crystal & space group & system & functional & remark & result \\
\hline
MoPdPt & Cmmm & 1 + 1 superlattice & r2SCAN+SOC & - & density of states within about 0.4 eV of the Fermi level 0.712 states/eV per atom \\
AgTa & No. 67 & - & r²SCAN & - & calculated band gap 0.0 eV \\
Ir5Pd5Ta2 & No. 10 & superlattice with 1/1 periodicity & r²SCAN & - & volume 15 Å³/atom \\
At2Pb & - & two-dimensional (2D) nanosheet, parallel-stacked bilayer, At on top of Pb & SCAN+rVV10 & - & electron affinity 3.9 eV \\
zinc thiogallate (ZnGa2S4) & No. 111 & - & mBJ & - & calculated band gap 3.3 eV \\
B11 TiAg & P4/nmm & - & SCAN & doubtful: the average over energy may be far from the value at the Fermi level itself, and can even change the other way & density of states within about 0.4 eV of the Fermi level 0.532 states/eV per atom \\
Bi2Pb2S5 & - & two-dimensional (2D) nanosheet, bilayer, parallel stacking, S above subsurface S & r2SCAN+rVV10 & - & ionization potential 6.3 eV \\
Mg2LiY & P4/mmm & 4 + 4 superlattice & HSE & - & formation energy -0.1 eV/atom \\